First-principles data

HSE06 on r²SCAN geometries run on InAlP2 in space group P-4m2 doped to 6.8×10²⁰ cm⁻³ with Se on the P sublattice (3.12% of sites), long-range-ordered alloy, regularly spaced neutral dopants, constrained to the pristine r2SCAN cell, no SO coupling (remark: not checked against measurements) finished: energy of the lowest split conduction-band-edge level in the doped crystal relative to the undoped edge = -0.180 eV, spectral weight of the lowest CBM-derived level = 45 %, energy shift on doping of the second-lowest component of the split conduction band minimum = 0.014 eV, spectral weight of the second-lowest sublevel of the split CBM = 50 %
r²SCAN run on V-substituted 4H-SiC (P63mc, 2.78% of Si atoms replaced, dopant density 1.3×10²¹ cm⁻³), ordered array of neutral impurities on quasi-cubic (k) sites, 4 nearest-neighbor C, pure host's r2SCAN lattice, local symmetry C1h, spin-orbit coupling neglected (remark: not checked against measurements; another form is close in energy, and other methods may prefer it) finished: change in energy on doping of the lowest minority-spin level arising from the splitting of the conduction band edge = -0.219 eV, spectral weight, lowest split CBM level (minority spin) = 45 %, doping-induced conduction-band-edge shift ΔEc for the second-lowest split component (minority spin) = 0.124 eV, spectral weight of the next-to-lowest minority-spin level formed by the splitting of the bottom of the conduction band = 46 %
TASK on r²SCAN geometries run on 4H-SiC (P63mc) at a substitutional Cd doping level of 7.6×10²⁰/cm³ (1.56% of C lattice sites), neutral dopants periodically arranged on hexagonal sites (4 Si neighbors, symmetry 3m), undoped lattice constants from r2SCAN, SOC omitted (remark: not checked against measurements) finished: change in energy on doping of the lowest minority-spin level arising from the splitting of the conduction band edge = -1.230 eV, spectral weight, lowest split CBM level (minority spin) = 8 %, doping-induced conduction-band-edge shift ΔEc for the second-lowest split component (minority spin) = 0.004 eV, spectral weight of the next-to-lowest minority-spin level formed by the splitting of the bottom of the conduction band = 20 %, ΔE on doping of the third-lowest level into which the CB edge splits, minority spin = 0.089 eV, spectral weight of the third-lowest CBM-derived level (minority spin) = 63 %
LAK on r²SCAN geometries run on 3C-SiC (F-43m) with Mg on 3.12% of the C sites (1.5×10²¹ cm⁻³), periodic array of neutral dopants, at the undoped r2SCAN lattice, site symmetry 3m, no spin-orbit coupling (remark: not checked against measurements; another form is close in energy, and other methods may prefer it) finished: energy of the lowest split conduction-band-edge level in the doped crystal relative to the undoped edge = -0.560 eV, spectral weight of the lowest CBM-derived level = 10 %, energy shift on doping of the second-lowest component of the split conduction band minimum = -0.051 eV, spectral weight of the second-lowest sublevel of the split CBM = 55 %, energy change from undoped to doped crystal for the third-lowest sublevel of the conduction band minimum = 0.031 eV, spectral weight of the third-lowest level into which the conduction band edge splits = 31 %
TASK on r²SCAN+rVV10 geometries run on 2H-WS2 (P63/mmc) with I on 1% of the S sites (3.7×10²⁰ cm⁻³), bulk layered crystal, periodic array of neutral dopants, at the undoped r2SCAN+rVV10 lattice, no spin-orbit coupling (remark: not checked against measurements; its carriers are neither clearly free nor bound; the conduction band edge is ill-defined) finished: doping-induced shift of the lowest sublevel of the split conduction band edge (majority spin) = -0.182 eV, spectral weight of the lowest level arising from conduction-band-edge splitting in the majority-spin channel = 43 %, change in energy on doping of the second-lowest component of the split majority-spin conduction band edge = 0.012 eV, spectral weight of the second-lowest component of the split conduction band edge, spin majority = 31 %, ΔE on doping of the third-lowest level into which the CB edge splits, majority spin = 0.057 eV, share of spectral weight in the third-lowest sublevel of the split CBM, majority spin = 17 %
TASK on r²SCAN+rVV10 geometries run on 2H-MoSe2 (P63/mmc) with Mn on 4.17% of the Mo sites (6.7×10²⁰ cm⁻³), bulk layered crystal, periodic array of neutral dopants, at the undoped r2SCAN+rVV10 lattice, site symmetry mm2, no spin-orbit coupling (remark: not checked against measurements; another form is close in energy, and other methods may prefer it) finished: change in energy on doping of the lowest minority-spin level arising from the splitting of the conduction band edge = -0.056 eV, spectral weight, lowest split CBM level (minority spin) = 54 %, doping-induced conduction-band-edge shift ΔEc for the second-lowest split component (minority spin) = 0.031 eV, spectral weight of the next-to-lowest minority-spin level formed by the splitting of the bottom of the conduction band = 22 %, ΔE on doping of the third-lowest level into which the CB edge splits, minority spin = 0.159 eV, spectral weight of the third-lowest CBM-derived level (minority spin) = 10 %
LAK on r²SCAN geometries run on InAlP2 in space group P-4m2 doped to 3.4×10²⁰ cm⁻³ with S on the P sublattice (1.56% of sites), long-range-ordered alloy, regularly spaced neutral dopants, constrained to the pristine r2SCAN cell, no SO coupling (remark: not checked against measurements) finished: energy of the lowest split conduction-band-edge level in the doped crystal relative to the undoped edge = -0.101 eV, spectral weight of the lowest CBM-derived level = 37 %, energy shift on doping of the second-lowest component of the split conduction band minimum = 0.005 eV, spectral weight of the second-lowest sublevel of the split CBM = 50 %, energy change from undoped to doped crystal for the third-lowest sublevel of the conduction band minimum = 0.126 eV, spectral weight of the third-lowest level into which the conduction band edge splits = 12 %
r²SCAN run on heavily Ge-doped AlN (P6₃mc) at a doping level of 6.7×10²⁰ cm⁻³ (1.39% of Al replaced), periodic charge-neutral doping, pristine r2SCAN lattice constants, SOC not included (remark: not checked against measurements; the conduction band edge is ill-defined) finished: change in energy on doping of the lowest minority-spin level arising from the splitting of the conduction band edge = -0.434 eV, spectral weight, lowest split CBM level (minority spin) = 42 %, doping-induced conduction-band-edge shift ΔEc for the second-lowest split component (minority spin) = 0.202 eV, spectral weight of the next-to-lowest minority-spin level formed by the splitting of the bottom of the conduction band = 56 %
HSE06 on r²SCAN geometries run on SiC (polytype 3C, space group F-43m, dopant Cd, C-site dopant occupancy 3.12%, concentration 1.5×10²¹ cm⁻³), periodic charge-neutral doping, pristine r2SCAN lattice constants, SOC not included (remark: not checked against measurements) finished: change in energy on doping of the lowest minority-spin level arising from the splitting of the conduction band edge = -0.182 eV, spectral weight, lowest split CBM level (minority spin) = 27 %, doping-induced conduction-band-edge shift ΔEc for the second-lowest split component (minority spin) = 0.244 eV, spectral weight of the next-to-lowest minority-spin level formed by the splitting of the bottom of the conduction band = 63 %
TASK on r²SCAN+rVV10 geometries run on 2H polytype of MoTe2 (P63/mmc) with oxygen replacing 6.25% of the tellurium (1.6×10²¹ dopant atoms per cm³), bulk layered material, ordered neutral dopants, lattice constants fixed at pristine r2SCAN+rVV10 values, SOC neglected (remark: not checked against measurements) finished: energy of the lowest split conduction-band-edge level in the doped crystal relative to the undoped edge = 0.107 eV, spectral weight of the lowest CBM-derived level = 71 %, energy shift on doping of the second-lowest component of the split conduction band minimum = 0.393 eV, spectral weight of the second-lowest sublevel of the split CBM = 8 %
r²SCAN run on heavily oxygen-doped AlP (F-43m, 1.5×10²¹ dopant atoms/cm³ on 6.25% of the phosphorus sites), periodic dopant array, charge state q = 0, cell fixed to the undoped r2SCAN lattice, local symmetry 3m, no SOC (remark: not checked against measurements) finished: doping-induced shift of the lowest sublevel of the split conduction band edge (majority spin) = -0.959 eV, spectral weight of the lowest level arising from conduction-band-edge splitting in the majority-spin channel = 11 %, change in energy on doping of the second-lowest component of the split majority-spin conduction band edge = 0.032 eV, spectral weight of the second-lowest component of the split conduction band edge, spin majority = 65 %, ΔE on doping of the third-lowest level into which the CB edge splits, majority spin = 0.479 eV, share of spectral weight in the third-lowest sublevel of the split CBM, majority spin = 17 %
HSE06 on r²SCAN geometries run on MgZnO2 (Pmc21) with Ge on 12.5% of the Zn sites (2.6×10²¹ cm⁻³), ordered alloy, periodic array of neutral dopants, at the undoped r2SCAN lattice, site symmetry m, no spin-orbit coupling (remark: not checked against measurements; the host is distorted throughout the cell; another form is close in energy, and other methods may prefer it; the conduction band edge is ill-defined) finished: energy of the lowest split conduction-band-edge level in the doped crystal relative to the undoped edge = -2.418 eV, spectral weight of the lowest CBM-derived level = 35 %, energy shift on doping of the second-lowest component of the split conduction band minimum = 0.875 eV, spectral weight of the second-lowest sublevel of the split CBM = 59 %
LAK on r²SCAN+rVV10 geometries run on 2H-WS2 (P63/mmc) with Te on 6.25% of the S sites (2.3×10²¹ cm⁻³), bulk layered crystal, periodic array of neutral dopants, at the undoped r2SCAN+rVV10 lattice, no spin-orbit coupling (remark: not checked against measurements) finished: energy of the lowest split conduction-band-edge level in the doped crystal relative to the undoped edge = -0.100 eV, spectral weight of the lowest CBM-derived level = 48 %, energy shift on doping of the second-lowest component of the split conduction band minimum = -0.027 eV, spectral weight of the second-lowest sublevel of the split CBM = 29 %, energy change from undoped to doped crystal for the third-lowest sublevel of the conduction band minimum = 0.028 eV, spectral weight of the third-lowest level into which the conduction band edge splits = 18 %
r²SCAN on r²SCAN+rVV10 geometries run on 2H-MoS2 (P63/mmc) with Zr on 2% of the Mo sites (3.7×10²⁰ cm⁻³), bulk layered crystal, periodic array of neutral dopants, at the undoped r2SCAN+rVV10 lattice, no spin-orbit coupling (remark: not checked against measurements; its carriers just fill a band of the ordered array, and might be free in a random alloy) finished: energy of the lowest split conduction-band-edge level in the doped crystal relative to the undoped edge = 0.014 eV, spectral weight of the lowest CBM-derived level = 82 %, energy shift on doping of the second-lowest component of the split conduction band minimum = 0.066 eV, spectral weight of the second-lowest sublevel of the split CBM = 15 %
HSE06 on r²SCAN+rVV10 geometries run on 2H-phase WS2 (P63/mmc) with 4.17% Ti-for-W substitution (dopant concentration 7.7×10²⁰ cm⁻³), bulk layered material, ordered neutral dopants, lattice constants fixed at pristine r2SCAN+rVV10 values, SOC neglected (remark: not checked against measurements) finished: energy of the lowest split conduction-band-edge level in the doped crystal relative to the undoped edge = 0.008 eV, spectral weight of the lowest CBM-derived level = 29 %, energy shift on doping of the second-lowest component of the split conduction band minimum = 0.053 eV, spectral weight of the second-lowest sublevel of the split CBM = 31 %, energy change from undoped to doped crystal for the third-lowest sublevel of the conduction band minimum = 0.109 eV, spectral weight of the third-lowest level into which the conduction band edge splits = 37 %
r²SCAN run on crystalline InGaZnO4 (R3m) containing 7.7×10²⁰ cm⁻³ of substitutional Pb on 6.25% of the Ga positions, crystalline, Ga and Zn in distinct layers, ordered neutral dopants, lattice constants fixed at pristine r2SCAN values, SOC neglected (remark: not checked against measurements; its carriers are neither clearly free nor bound; the conduction band edge is ill-defined) finished: doping-induced shift of the lowest sublevel of the split conduction band edge (majority spin) = -0.660 eV, spectral weight of the lowest level arising from conduction-band-edge splitting in the majority-spin channel = 57 %, change in energy on doping of the second-lowest component of the split majority-spin conduction band edge = 0.604 eV, spectral weight of the second-lowest component of the split conduction band edge, spin majority = 42 %
r²SCAN run on AlN (P63mc) with O on 1.39% of the N sites (6.7×10²⁰ cm⁻³), periodic array of neutral dopants, at the undoped r2SCAN lattice, no spin-orbit coupling (remark: not checked against measurements) finished: energy of the lowest split conduction-band-edge level in the doped crystal relative to the undoped edge = -0.171 eV, spectral weight of the lowest CBM-derived level = 90 %, energy shift on doping of the second-lowest component of the split conduction band minimum = 0.511 eV, spectral weight of the second-lowest sublevel of the split CBM = 7 %
HSE06 on r²SCAN geometries run on heavily Te-doped diamond (Fd-3m, doping concentration 1.4 × 10²¹ cm⁻³, 0.781% of C lattice sites), periodic dopant array, charge state q = 0, cell fixed to the undoped r2SCAN lattice, local symmetry 3m, no SOC (remark: not checked against measurements; another form is close in energy, and other methods may prefer it) finished: energy of the lowest split conduction-band-edge level in the doped crystal relative to the undoped edge = -1.126 eV, spectral weight of the lowest CBM-derived level = 15 %, energy shift on doping of the second-lowest component of the split conduction band minimum = -0.092 eV, spectral weight of the second-lowest sublevel of the split CBM = 50 %, energy change from undoped to doped crystal for the third-lowest sublevel of the conduction band minimum = 0.031 eV, spectral weight of the third-lowest level into which the conduction band edge splits = 28 %
r²SCAN run on ZnSe (F-43m) with Ga on 3.12% of the Zn sites (6.9×10²⁰ cm⁻³), periodic array of neutral dopants, at the undoped r2SCAN lattice, no spin-orbit coupling (remark: not checked against measurements; its carriers are neither clearly free nor bound; the conduction band edge is ill-defined) finished: doping-induced shift of the lowest sublevel of the split conduction band edge (majority spin) = -0.268 eV, spectral weight of the lowest level arising from conduction-band-edge splitting in the majority-spin channel = 73 %, change in energy on doping of the second-lowest component of the split majority-spin conduction band edge = 0.434 eV, spectral weight of the second-lowest component of the split conduction band edge, spin majority = 26 %
TASK on r²SCAN+rVV10 geometries run on 2H-WS2 (P63/mmc) with Mn on 4.17% of the W sites (7.7×10²⁰ cm⁻³), bulk layered crystal, periodic array of neutral dopants, at the undoped r2SCAN+rVV10 lattice, site symmetry mm2, no spin-orbit coupling (remark: not checked against measurements; another form is close in energy, and other methods may prefer it) finished: doping-induced shift of the lowest sublevel of the split conduction band edge (majority spin) = 0.032 eV, spectral weight of the lowest level arising from conduction-band-edge splitting in the majority-spin channel = 64 %, change in energy on doping of the second-lowest component of the split majority-spin conduction band edge = 0.197 eV, spectral weight of the second-lowest component of the split conduction band edge, spin majority = 24 %
HSE06 on r²SCAN geometries run on GaAlAs2 (P-4m2) with O on 6.25% of the As sites (1.4×10²¹ cm⁻³), ordered alloy, periodic array of neutral dopants, at the undoped r2SCAN lattice, site symmetry mm2, no spin-orbit coupling (remark: not checked against measurements; another form is close in energy, and other methods may prefer it; the conduction band edge is ill-defined) finished: doping-induced shift of the lowest sublevel of the split conduction band edge (majority spin) = -1.206 eV, spectral weight of the lowest level arising from conduction-band-edge splitting in the majority-spin channel = 19 %, change in energy on doping of the second-lowest component of the split majority-spin conduction band edge = -0.136 eV, spectral weight of the second-lowest component of the split conduction band edge, spin majority = 32 %, ΔE on doping of the third-lowest level into which the CB edge splits, majority spin = 0.488 eV, share of spectral weight in the third-lowest sublevel of the split CBM, majority spin = 14 %
TASK on r²SCAN geometries run on InGaZnO4 (R3m) with Pb on 25% of the In sites (3.1×10²¹ cm⁻³), crystal with Ga and Zn in separate layers, periodic array of neutral dopants, at the undoped r2SCAN lattice, no spin-orbit coupling (remark: not checked against measurements; its carriers are neither clearly free nor bound; the conduction band edge is ill-defined) finished: doping-induced shift of the lowest sublevel of the split conduction band edge (majority spin) = -1.639 eV, spectral weight of the lowest level arising from conduction-band-edge splitting in the majority-spin channel = 49 %, change in energy on doping of the second-lowest component of the split majority-spin conduction band edge = 0.926 eV, spectral weight of the second-lowest component of the split conduction band edge, spin majority = 48 %
LAK on r²SCAN geometries run on heavily carbon-doped BP (F-43m, 2.7×10²¹ dopant atoms/cm³ on 6.25% of the boron sites), periodic charge-neutral doping, pristine r2SCAN lattice constants, SOC not included (remark: not checked against measurements) finished: energy of the lowest split conduction-band-edge level in the doped crystal relative to the undoped edge = -0.233 eV, spectral weight of the lowest CBM-derived level = 88 %, energy shift on doping of the second-lowest component of the split conduction band minimum = 0.610 eV, spectral weight of the second-lowest sublevel of the split CBM = 9 %
LAK on r²SCAN geometries run on GaAs (F-43m) with Pb on 1.56% of the Ga sites (3.4×10²⁰ cm⁻³), periodic array of neutral dopants, at the undoped r2SCAN lattice, no spin-orbit coupling (remark: not checked against measurements; its carriers are neither clearly free nor bound; the conduction band edge is ill-defined) finished: change in energy on doping of the lowest minority-spin level arising from the splitting of the conduction band edge = -0.141 eV, spectral weight, lowest split CBM level (minority spin) = 39 %, doping-induced conduction-band-edge shift ΔEc for the second-lowest split component (minority spin) = 0.041 eV, spectral weight of the next-to-lowest minority-spin level formed by the splitting of the bottom of the conduction band = 59 %
r²SCAN run on β-Ga2O3:Bi (C2/m) with [Bi] = 3.2×10²¹ cm⁻³ (8.33% of the Ga sites), neutral dopant in a periodic supercell, site coordinated by 6 O, undoped r2SCAN lattice parameters, without SOC (remark: not checked against measurements; the conduction band edge is ill-defined) finished: energy of the lowest split conduction-band-edge level in the doped crystal relative to the undoped edge = -2.143 eV, spectral weight of the lowest CBM-derived level = 37 %, energy shift on doping of the second-lowest component of the split conduction band minimum = 0.747 eV, spectral weight of the second-lowest sublevel of the split CBM = 57 %
TASK on r²SCAN geometries run on crystalline Si3Ge (P-4m2) with 2.5×10²⁰ cm⁻³ of N impurities at 2.08% Ge-site occupancy, ordered alloy, periodic neutral dopants, undoped r2SCAN lattice, site symmetry m, no SOC (remark: not checked against measurements; another form is close in energy, and other methods may prefer it) finished: change in energy on doping of the lowest minority-spin level arising from the splitting of the conduction band edge = -0.069 eV, spectral weight, lowest split CBM level (minority spin) = 73 %, doping-induced conduction-band-edge shift ΔEc for the second-lowest split component (minority spin) = 0.164 eV, spectral weight of the next-to-lowest minority-spin level formed by the splitting of the bottom of the conduction band = 21 %
LAK on r²SCAN geometries run on heavily As-doped In2O3 (Ia-3) with 3.12% substitution on the In sublattice (9.5×10²⁰ cm⁻³), neutral dopant in a periodic supercell, site coordinated by 6 O, undoped r2SCAN lattice parameters, site symmetry 1, without SOC (remark: not checked against measurements; another form is close in energy, and other methods may prefer it; the conduction band edge is ill-defined) finished: energy of the lowest split conduction-band-edge level in the doped crystal relative to the undoped edge = -0.798 eV, spectral weight of the lowest CBM-derived level = 38 %, energy shift on doping of the second-lowest component of the split conduction band minimum = 0.415 eV, spectral weight of the second-lowest sublevel of the split CBM = 59 %
HSE06 on r²SCAN geometries run on Se-doped Si (Fd-3m, 3.12 at.% substitutional Se, 1.5×10²¹ cm⁻³), periodic charge-neutral doping, pristine r2SCAN lattice constants, SOC not included (remark: not checked against measurements; its carriers are neither clearly free nor bound; the conduction band edge is ill-defined) finished: energy of the lowest split conduction-band-edge level in the doped crystal relative to the undoped edge = -0.466 eV, spectral weight of the lowest CBM-derived level = 56 %, energy shift on doping of the second-lowest component of the split conduction band minimum = 0.191 eV, spectral weight of the second-lowest sublevel of the split CBM = 38 %